{"formula": "simple cubic germanium", "xc": "r²SCAN", "remark": "doubtful", "D(E) averaged from about 0.2 eV below to about 0.2 eV above E_F [states/eV per atom]": 0.446, "mean Fermi velocity ⟨v_F⟩ [10⁵ m/s]": 14.47}
{"formula": "PtTe", "sg": "P63/mmc", "xc": "GGA-PBE", "remark": "doubtful", "D(E) averaged from about 0.2 eV below to about 0.2 eV above E_F [states/eV per atom]": 0.612, "mean Fermi velocity ⟨v_F⟩ [10⁵ m/s]": 5.826}